Calculated properties

compound; space group; system; theory; remark; change in net magnetic moment [μ_B]
V₂CrS₄; C2/m; neutral missing vanadium atom, V-rich; DFT (r2SCAN); ends as Cr on V's site beside a vacancy of Cr; 2.6
Pd₅Ti₃; P4/mmm; neutral missing Ti atom, 2h site at (0.5, 0.5, 0.36), Ti-rich conditions; DFT (r2SCAN); ends as Pd on Ti's site beside a vacancy of Pd; 0.0
SnCuLa; P6₃/mmc; neutral missing Sn atom, Sn-rich; DFT (r2SCAN); ends as Cu on Sn's site beside a vacancy of Cu; 0.0
AgPd₅P; P4/mmm; neutral missing Ag atom, Ag-rich; DFT (r2SCAN); ends as Pd on Ag's site beside a vacancy of Pd; 0.0